First-principles data

DFT-r2SCAN gives Re at the Σ11 (332)[1-10] symmetric tilt grain boundary in bcc Mo (solute concentration at the boundary of 1 atom/0.93 nm²) (remark: not checked against measurements) a surface binding energy of the solute relative to a substitutional site in bulk Mo, negative for binding, for the site inherited from the cleaved boundary of 0.23 eV.